Task: estimate the TASK result for near-interfacial Si_i defect in a SiO$_2$/Si$_3$N$_4$ stack (depth 2.4 Å in a-Si$_3$N$_4$ from interface 1, q = +2: 2 N, 1 O and 1 Si neighbours, q = -2: 2 N and 1 Si neighbours) (remark: one site in one model; includes a wider rearrangement of the stack; the defect moves or rebonds away from this site; its depth differs with its charge; the same calculation in HSE06 missed its lab check).
Answer: thermodynamic charge-state transition energy (0/-2) measured from the valence band top of amorphous Si$_3$N$_4$ 3.06 eV

Q: What does harmonic transition-state theory on r2SCAN+rVV10//rev-vdW-DF2 give for the reaction Al(N(CH3)2)2(dmap)* → Al(N(CH3)2)(dmap)* + N(CH3)2* on Al-terminated NiAl(100) (dmap: 1-dimethylamino-2-propoxide) (remark: the same calculation in rev-vdW-DF2 missed its lab check on barriers)?
A: The log10 of the rate constant of the forward reaction in s⁻¹ at 200 °C is 4.8, the log10 of the rate constant of the forward reaction in s⁻¹ at 300 °C is 6.1, the log10 of the rate constant of the forward reaction in s⁻¹ at 400 °C is 7.0, the log10 of the reverse rate constant in s⁻¹ at 300 °C, per site at unit coverages is 1.9 and the common logarithm of the reaction probability per molecule striking the surface from the gas at 300 °C is 0.0.

Q: What does rev-vdW-DF2 give for AlClI$_2$ on η2-CuAl(001), Al/Cu termination, axes chosen so that b < c < a (remark: this method missed its lab check)?
A: The adsorption energy (negative values indicate binding) is -2.44 eV and the formation energy ΔE$_f$ with respect to solid aluminum and gaseous HCl, HI and H$_2$ is -5.24 eV.

Q: What does GGA-PBEsol give for Ti diffusion along the Σ11 (113)[1-10] symmetric tilt grain boundary in bcc Mo (remark: the same calculation in r2SCAN missed its lab check)?
A: The E$_{segr}$ vs the solute in its ground-state site in bulk Mo (<0 = bound) is -0.20 eV.